Computed values

Crystal	Symmetry	Theory	Width of the hyperbolic frequency range [eV]	Absorptive part ε2 of the interband dielectric function averaged from 800 to 2500 nm
Ni2Al	Pnma	DFT-r2SCAN	0.00	44
orthorhombic ScY3Se4	Cmmm	DFT-r2SCAN	0.00	3.5
orthorhombic CoPu3	Cmcm	DFT-r2SCAN	0.00	58
tetragonal NbZr2HfO	P4/mmm	DFT-r2SCAN	0.00	42
Mg5CuZn	P4/mmm	DFT-r2SCAN	0.00	31
rhombohedral Zn2Mg15La2	R-3m	DFT-r2SCAN	0.00	61
La7Zn3N2	Cmmm	DFT-r2SCAN	0.00	37
SrNi2Si	Pmmn	DFT-r2SCAN	0.32	19
tetragonal Al4ZnPt3La2	P-4m2	DFT-r2SCAN	0.00	35
Hf	P63/mmc	DFT-r2SCAN	0.00	39
rhombohedral Ga3In2	R-3m	DFT-r2SCAN	0.00	51
orthorhombic PtRh3V12	Pmmm	DFT-r2SCAN	0.00	68
hexagonal Ni7Lu3B2	P6_3/mmc	DFT-r2SCAN	0.00	48
CaAu2Ga5	Immm	DFT-r2SCAN	0.00	47
tetragonal ZnIr2Mo	P4/mmm	DFT-r2SCAN	0.00	29
tetragonal Ga5CuY2	I4mm	DFT-r2SCAN	0.00	43